ScRh$_{2}$Al in Fm-3m | DFT (r2SCAN) | ρ$_{calc}$ 7.80 g/cm^3 | decomposition energy ΔE$_{d}$ (compound minus competing phases) -40 meV/atom | atomisation energy per atom 5.79 eV atom⁻¹ | DOS(E$_{F}$) 0.12 per eV per atom
Li$_{9}$Ge$_{2}$ in C2/m | DFT (r2SCAN) | ρ$_{calc}$ 2.00 g/cm^3 | decomposition energy ΔE$_{d}$ (compound minus competing phases) 20 meV/atom | atomisation energy per atom 2.28 eV atom⁻¹ | DOS(E$_{F}$) 0.11 per eV per atom
OsVF8 in P-1 | r2SCAN+U | ρ$_{calc}$ 5.07 g/cm^3 | decomposition energy ΔE$_{d}$ (compound minus competing phases) 56 meV/atom
ZrTi$_{3}$N$_{5}$ in Cm | DFT (r2SCAN) | ρ$_{calc}$ 4.84 g/cm^3 | atomisation energy per atom 6.55 eV atom⁻¹ | DOS(E$_{F}$) 0.318 per eV per atom
KLuHgF6 in P-6 | DFT (r2SCAN) | ρ$_{calc}$ 7.50 g/cm^3 | decomposition energy ΔE$_{d}$ (compound minus competing phases) 12 meV/atom | atomisation energy per atom 4.36 eV atom⁻¹
FeOsTe$_{4}$ in P2/m | DFT (r2SCAN) | ρ$_{calc}$ 9.39 g/cm^3 | decomposition energy ΔE$_{d}$ (compound minus competing phases) 23 meV/atom | atomisation energy per atom 3.74 eV atom⁻¹
LaAuCdAs$_{2}$ in P2/m | r2SCAN+rVV10 | ρ$_{calc}$ 8.36 g/cm^3 | atomisation energy per atom 3.91 eV atom⁻¹ | DOS(E$_{F}$) 0.01 per eV per atom
ScFe$_{3}$N in P4/mmm | DFT (r2SCAN) | ρ$_{calc}$ 6.15 g/cm^3 | decomposition energy ΔE$_{d}$ (compound minus competing phases) 236 meV/atom | atomisation energy per atom 5.20 eV atom⁻¹ | DOS(E$_{F}$) 0.50 per eV per atom
PCl$_{4}$ in Cm | r2SCAN+D4 | ρ$_{calc}$ 2.06 g/cm^3 | decomposition energy ΔE$_{d}$ (compound minus competing phases) 68 meV/atom
Ca$_{2}$Rh$_{3}$Si in R-3m | DFT (r2SCAN) | ρ$_{calc}$ 6.76 g/cm^3 | decomposition energy ΔE$_{d}$ (compound minus competing phases) -29 meV/atom | atomisation energy per atom 4.93 eV atom⁻¹ | DOS(E$_{F}$) 0.43 per eV per atom
zircon-type hafnium(IV) silicate | DFT (r2SCAN) | ρ$_{calc}$ 6.97 g/cm^3 | decomposition energy ΔE$_{d}$ (compound minus competing phases) -41 meV/atom | atomisation energy per atom 7.19 eV atom⁻¹; vs expt.: density = 7 g/cm³ (tetragonal, 298 K)
Mn$_{3}$Co$_{6}$Ge$_{2}$Si in Immm | DFT (r2SCAN) | ρ$_{calc}$ 8.48 g/cm^3 | decomposition energy ΔE$_{d}$ (compound minus competing phases) 2 meV/atom | atomisation energy per atom 4.55 eV atom⁻¹ | DOS(E$_{F}$) 0.29 per eV per atom
Sr2Co2O5 in Pmc21 | r2SCAN+U+rVV10 | ρ$_{calc}$ 5.23 g/cm^3 | decomposition energy ΔE$_{d}$ (compound minus competing phases) 12 meV/atom
disodium trisilicate in Cmc2$_{1}$ | DFT (r2SCAN) | ρ$_{calc}$ 2.43 g/cm^3 | decomposition energy ΔE$_{d}$ (compound minus competing phases) 6 meV/atom | atomisation energy per atom 5.80 eV atom⁻¹
FeRuSi in P3m1 | r2SCAN+rVV10 | ρ$_{calc}$ 8.57 g/cm^3 | decomposition energy ΔE$_{d}$ (compound minus competing phases) 17 meV/atom | atomisation energy per atom 5.92 eV atom⁻¹ | DOS(E$_{F}$) 0.20 per eV per atom
Sr2CoSbO6 in P-1 | DFT (r2SCAN) | ρ$_{calc}$ 5.89 g/cm^3 | decomposition energy ΔE$_{d}$ (compound minus competing phases) 45 meV/atom | atomisation energy per atom 5.00 eV atom⁻¹